First-principles data

compound; space group; system; functional; remark; result
HfSnS₄; P3̄m1, #164; -; HSE06+D3(BJ); doubtful: it includes the strain energy of another functional's geometry; formation energy -1.23 eV per atom
La₃ZrO; Pm3̄m, #221; -; DFT (r2SCAN); -; "dimensionless electron–phonon coupling λel-ph 0.694; electron mean free path at 300 K 2.866 nm"
Hf₄TaW₃Si₄; I4̄2m, #121; biaxially strained by -2.25% in the (001) plane; DFT (PBEsol); -; "total energy per atom referenced to zero strain 23.34 meV atom⁻¹; average in-plane stress (σxx + σyy)/2 (tensile > 0) -10.58 GPa"
InGeTe₂; R3̄m, #166; biaxially strained by +1.5% in the (0001) plane; DFT (PBEsol); -; "ρλ figure of merit for basal-plane transport 15.81 10⁻¹⁶ Ω m²; ρλ along the c-axis 12.86 10⁻¹⁶ Ω m²; total energy per atom referenced to zero strain 2.132 meV atom⁻¹; average in-plane stress (σxx + σyy)/2 (tensile > 0) 0.850 GPa"